According to rev-vdW-DF2, the surface step MoF5* + Zn* → MoF4* + ZnF* on an Mo(110) slab carrying 14.3 preadsorbed Zn atoms per nm² (surface cell area 1.12 nm²) (remark: the saddle has no imaginary mode on a rigid slab; the barrier may be too low, as DFT didn't follow the whole path; DFT didn't follow the whole path) has a r(Mo···F) of the scissile bond in the transition structure of 2.17 Å, a F–Zn distance in the transition state, forming bond of 2.27 Å and a net atomic Bader charges summed over the adsorbate in the transition state of -1.23 e.